## an extra Ga atom in amorphous Si2N2O, charge +3, Fermi level at mid-gap, mean over cells' lowest sites
PBEsol on r²SCAN geometries results
remark: not checked against measurements; a learned potential made the glass; the guest binds to a flaw of the glass in some cells
incorporation energy with respect to bulk Ga: 4.53 eV
solution energy with a gas-phase Ga atom as reference: 1.46 eV

## cyclo[CH2CH2CH2CH2CH2](ads) → cyclo[CH2CH2CH2CH2CH](ads) + H(ads) on the Ni-terminated (100) surface of δ-Ni2Si, indexed with b < a < c
harmonic transition-state theory on r²SCAN+rVV10//rev-vdW-DF2 results
remark: the same calculation in rev-vdW-DF2 missed its lab check on barriers
base-10 logarithm of the forward reaction rate constant in s⁻¹ at 200 °C: 4.7
base-10 logarithm of the forward reaction rate constant in s⁻¹ at 300 °C: 6.0
base-10 logarithm of the forward reaction rate constant in s⁻¹ at 400 °C: 6.9
log10 of the reverse rate coefficient in s⁻¹ per surface site at 300 °C, for unit coverages of the reacting species: 7.1
log10 of the fraction of gas-phase collisions with the surface that lead to reaction at 300 °C: -3.2

## amorphous ternary oxide containing gallium and zinc in a mole ratio of 1 to 1, Ga atom (neighbours O at 1.84, 1.84, 1.85 and 1.95 Å; H at 1.96 Å; nearest metal Zn at 2.84 Å; 1.96 Å from the defect) at an O vacancy holding one H (charge 0; as H on metal; the missing O was bonded to 1 Ga and 2 Zn; nearest metals Ga at 1.6 Å, Zn at 1.7 Å, Zn at 2.3 Å, Ga at 3.2 Å and Ga at 3.4 Å)
DFT-r2SCAN results
remark: a learned potential made the glass; this form is never the stable one in HSE06
s-projected atomic spin population (PAW sphere): -0.001 electrons
p contribution to the atom's net spin in its projector augmented-wave (PAW) sphere: 0.001 electrons
spin-up minus spin-down d occupation in the atom's PAW sphere: 0.003 electrons

## electron-induced cleavage of a free GeCl2(OH)2 molecule into neutral GeCl2(OH), the OH⁺ fragment ion and 2 outgoing electrons
PBE0-D3(BJ)//ωB97X-D3(BJ) results
remark: not checked against measurements
E_th (thermochemical, 0 K): 17.03 eV